DFT results

crystal & symmetry & functional & remark & energy of mixing from Ag3In and Cd3In in the Pm-3m structure [meV/atom] \\
\hline
AgCd5In2 & I4/mmm & SevenNet-0 (machine-learned potential) & doubtful: the cell and its end members may not have kept one structure & 4.074 \\
Cd3Ag3In2 & Fmmm & vdW-DF-C09 & doubtful: it includes the strain energy of another functional's geometry & 7.351 \\